First-principles data

DFT (r2SCAN) run on trigonal Al6N5P (space group P3m1, #156) finished: density of states N(E) averaged over approximately EF ± 0.4 eV = 0.059 states/eV per atom